{"formula": "polar orthorhombic (Pca21) Hf0.5Zr0.5O2 with Ca on 3.12% of the cation sites and compensating vacancies on 1.56% of the O sites", "case": "(111) film at -3% biaxial strain, one quasi-random Zr16Hf15CaO63 cell, lowest unconstrained path found for polarization reversal in 32 formula units", "xc": "HSE06 on r2SCAN+rVV10 geometries", "remark": "not checked against measurements", "switching barrier [meV per formula unit]": 25.8}
{"formula": "neutral Si–Ge bond hydrolysis in SiH2(OH)–Ge(GeH3)3 (SiGe cluster model) in water", "case": "+3 explicit H2O, pure H2O, direct, no adduct", "xc": "ωB97M-V/SMD//B3LYP-D4", "remark": "this method missed its lab check", "Gibbs energy of the reactant complex relative to the separated reactants (25 °C) [kJ/mol]": 17.6, "Gibbs energy of the first transition state relative to the separated reactants (Si-O forms, Si-Ge breaks and H transfer, 25 °C) [kJ/mol]": 66.0, "Gibbs energy of the intermediate relative to the separated reactants (with the bond broken and a new group on the center, 25 °C) [kJ/mol]": 46.1, "Gibbs energy of the second transition state relative to the separated reactants (H transfer, 25 °C) [kJ/mol]": 50.1, "Gibbs energy of the product complex relative to the separated reactants (25 °C) [kJ/mol]": -63.4}
{"formula": "OH-terminated amorphous SiO2 (4.1 OH nm⁻²)", "case": "band of the bend of OH bonded to Si (the 2nd highest in wavenumber of 3 such; one mode per cell) at the reacting site after the step O-H* + SiMe2(NMe2)2 → O-SiMe(NMe2)2* + CH4, simulation cell of 1.5 nm²", "xc": "rev-vdW-DF2", "remark": "not checked against measurements; one small patch, and a learned potential made the glass; the product may have lower forms", "infrared intensity (per cell, field normal to the surface) [km/mol]": 8.4}
{"formula": "β-Ga2O3 (C2/m) containing In_Ga defects at 9.5×10²⁰ cm⁻³ (2.5% of all Ga sites)", "case": "r2SCAN cell dimensions of the dopant-free crystal, periodic neutral dopants on 6-coordinate sites with O ligands, spin-orbit effects excluded", "xc": "DFT-r2SCAN", "remark": "not checked against measurements", "band velocity relative to the undoped band's (corrected for the array's band folding, conduction band, at the level that one electron per dopant would reach)": 1, "spectral weight kept by the unfolded band (conduction band, at the level that one electron per dopant would reach) [%]": 99, "share of the band on In (conduction band, at the level that one electron per dopant would reach) [%]": 2.1, "share of the band on the replaced atom before doping (conduction band, at the level that one electron per dopant would reach) [%]": 1.3}
{"formula": "a-Al2O3 with a surface OH coverage of 7.2 per nm²", "case": "HfCl4 adsorbed on a full inhibitor layer of (dimethylamino)trimethylsilane (bound by SiMe3(NMe2) + H* → SiC3H9* + C2H7N; 2.7 per nm²), less one molecule per cell,, 1.11 nm² supercell, gas pressure 10 Pa", "xc": "transition-state theory on ωB97M-V//r2SCAN+rVV10", "remark": "not checked against measurements; one patch of a glass that a learned potential made; the slab has a lower form; with estimated vibrations", "log10 of the equilibrium fractional coverage by the intact molecule, ignoring reactions (250 °C)": 0.0}
{"formula": "fcc Co", "case": "cobalt vacancy (V_Co) diffusion, path: a nearest-neighbour hop", "xc": "DFT-PBEsol", "remark": "the same calculation in RPBE missed its lab check", "migration volume (positive if pressure raises the barrier) [Å³]": 1.4, "slope of the migration barrier with tensile biaxial strain in the (111) plane (minimum over orientations) [meV/%]": -41, "slope of the migration barrier with tensile biaxial strain in the (111) plane (maximum over orientations) [meV/%]": -19, "slope of the migration barrier with tensile strain under uniaxial stress along [100] (minimum over orientations) [meV/%]": -78, "slope of the migration barrier with tensile strain under uniaxial stress along [100] (maximum over orientations) [meV/%]": 31}
{"formula": "a-HfO2 with a surface OH coverage of 6.7 per nm²", "case": "reaction O-H* + HfCp2Cl2 → O-Hf(C5H5)2Cl* + HCl (HfCp2Cl2 = dichlorobis(cyclopentadienyl)hafnium) at a full inhibitor layer of (dimethylamino)trimethylsilane (bound by SiMe3(NMe2) + H* → SiC3H9* + C2H7N; 2.5 per nm²), less one molecule per cell,, supercell area of 1.19 nm²", "xc": "ωB97M-V//r2SCAN+rVV10", "remark": "not checked against measurements; from a constrained structure, not a true saddle; one patch of a glass that a learned potential made", "transition-state energy (relative to the separated reactants) [eV]": 0.28, "activation barrier (from the adsorbed state) [eV]": 1.53, "shift of the transition-state energy by the inhibitor (inhibited less uninhibited surface, each at its best site) [eV]": 0.90}
{"formula": "Mo(110)/amorphous SiO2/Mo(110) structure with its oxygen content raised by 1.8 atoms per nm²", "case": "interface ID: 1", "xc": "LAK", "remark": "one small model of the interface; the same calculation in HSE06 failed its lab check", "electron barrier from the Fermi level to the oxide's CBM [eV]": 2.46}